Simulation summary

chalcopyrite copper indium sulfide (space group I-42d), substitutional Rh impurity at the In site ($\mathrm{Rh_{In}}$), on 1 of 8 sublattice sites by HSE06 => theoretical maximum gap around the Fermi energy 0.302 eV, theoretical E$_{LUMO}$ − E$_{HOMO}$ 0.000 eV; vs measured: undoped CuInS2 (chalcopyrite, I-42d): band gap 1.5 eV (298 K)
Si$_8$CGe$_7$ (space group Cm), neutral Ge-on-Si antisite ($\mathrm{Ge_{Si}}$) (site 2 of 6), 32-site supercell, all Δμ = 0 relative to the elemental phases by HSE06 (remark: doubtful: it includes the strain energy of another functional's geometry) => defect formation enthalpy ΔH$_f$ 0.1 eV
dihafnium silicide (Hf$_2$Si) (space group I4/mcm), substitutional Pd impurity at the Si site ($\mathrm{Pd_{Si}}$), on 1 of 8 sublattice sites by r2SCAN => a 6.553 Å, cell parameter along the c axis 5.207 Å, average distance from the impurity site to the 10 nearest atoms 2.781 Å, relative change in mean atomic volume 0.922 %
gallium niobate (GaNbO$_4$) (space group C2/m), substitutional Pb impurity at the Ga site ($\mathrm{Pb_{Ga}}$), on 1 of 6 sublattice sites by r²SCAN+rVV10 => net spin magnetic moment per cell 1 μ_B, largest local magnetic moment (spin contribution) 0.185 μ_B
FeSb$_2$F$_8$ (space group C2/m) by HSE06 => mean atomic volume 16 Å^3/atom
UIrSi$_3$ (space group I4mm) by HSE12s => density of electronic states g(E) within roughly 0.2 eV on either side of the Fermi level 0.305 states/eV per atom, degree of spin polarisation around E$_F$ 24.43 %, largest local magnetic moment (spin contribution) 2.459 μ_B
Sr$_2$CoZnO$_2$Se$_2$ (space group Cm), neutral Se vacancy ($\mathrm{V_{Se}}$) (next to 3 Co), 32 atoms per supercell by HSE06 (remark: doubtful: the cell, or its vacuum, may be too small for this result) => theoretical maximum gap around the Fermi energy 1.692 eV, theoretical E$_{LUMO}$ − E$_{HOMO}$ 1.692 eV
MoCo$_2$Pt (space group I-4m2) by MACE-MPA-0 (machine-learned potential) (remark: without LO-TO splitting) => maximum zone-center phonon frequency (no LO-TO splitting) 205 cm-1
LaNbSi3 (space group P63/mmc), neutral Nb vacancy, 30-atom cell, from the pure elements by r2SCAN => defect formation enthalpy ΔH$_f$ 3.3 eV
SbSe2 (space group C2/m) by rVV10 => mean atomic volume 28 Å^3/atom
lutetium pyrosilicate (Lu$_2$Si$_2$O$_7$) (space group P2$_1$/c), neutral Si vacancy ($\mathrm{V_{Si}}$), 44-site supercell, all Δμ = 0 relative to the elemental phases by PBEsol => defect formation enthalpy ΔH$_f$ 15.8 eV
In$_2$PBi (space group I-42d), (110) surface plane, 6.7-Å-thick slab by r²SCAN+SOC => VBM depth below vacuum 4.6 eV